Calculated properties

crystal, symmetry, functional, result
hexagonal Gd3Mg3PtGe2, P-62m, r2SCAN meta-GGA, electronic density of states N(EF) with SO coupling 0.41 per eV per atom
tetragonal LaMnIrGe2, I-4m2, r2SCAN meta-GGA, electronic density of states N(EF) with SO coupling 0.42 per eV per atom
Sr2AuZn4Si3, P-4m2, r2SCAN meta-GGA, electronic density of states N(EF) with SO coupling 0.27 per eV per atom
cubic Hf3NiAl2N, Fd-3m, r2SCAN meta-GGA, electronic density of states N(EF) with SO coupling 0.23 per eV per atom; cohesive energy per atom with spin-orbit coupling (SOC) 5.98 eV/atom
orthorhombic Hf3Zn2Ga2, Immm, r2SCAN meta-GGA, electronic density of states N(EF) with SO coupling 0.50 per eV per atom
cubic YIrP, P213, r2SCAN meta-GGA, electronic density of states N(EF) with SO coupling 0.21 per eV per atom; cohesive energy per atom with spin-orbit coupling (SOC) 5.96 eV/atom
SrMg6Au4, P-6m2, r2SCAN meta-GGA, electronic density of states N(EF) with SO coupling 0.44 per eV per atom
AgSb5, Cmmm, r2SCAN+rVV10, electronic density of states N(EF) with SO coupling 0.38 per eV per atom